monoclinic Cd1 Mg5 S6 in C2/m, (010) facet, 16.6 Å thin film by HSE12 => calculated minimum vertical band gap 2.702 eV